formula	space group	theory	remark	ΔE$_{mix}$ vs. R3m Hg$_{2}$SSe and R3m Cd$_{2}$SSe [meV/atom]
Cd5HgS3Se3	Cm	LDA	doubtful: it includes the strain energy of another functional's geometry	1.381